DFT results

* Sr23Hf4RuO32 in #65: r2SCAN meta-GGA magnetic moment 0.00 μB/atom
* PrLuSe3 in Pnma: r2SCAN+rVV10 density 6.88 g/cm³, energy above competing phases 17 meV/atom
* Fe5Co3 in Im-3m: PET-OMATPES, in a cluster expansion on structures that the potential relaxed and DFT didn't ordering energy by a learned potential's cluster expansion 66 meV per atom
* LiTiVO4 in #95, neutral Ti vacancy defect, in the titanium-rich limit: r2SCAN+U formation energy 6.18 eV
* MgSiSb2 in I-42d: r2SCAN+rVV10 shear modulus 22 GPa, Young's modulus 58 GPa
* Cu6InGe in #25: r2SCAN meta-GGA bulk modulus 134 GPa
* Pb2WO5 in #12: r2SCAN+rVV10 density 8.26 g/cm³, energy above competing phases 18 meV/atom, cohesive energy 5.46 eV/atom
* Ag2ZnGeTe4 in I-4: G0W0 from r2SCAN (with r2SCAN's spin-orbit coupling added) calculated least direct gap by G0W0 with spin-orbit coupling 0.71 eV, calculated excess of the least direct gap over the band gap by G0W0 with spin-orbit coupling 0.00 eV
* wurtzite ZnO, Cu at an interstitial site: r2SCAN, against HSE06's band edges defect's deepest level, from the nearer band edge 0.58 eV
* CeBi3Se6 in P21/m: r2SCAN+rVV10 volume 27.6 Å³/atom
* MnSn3 in #2: r2SCAN meta-GGA formation energy 0.10 eV/atom
* Sc5Pt4Ge6 in #71: r2SCAN meta-GGA volume 17.5 Å³/atom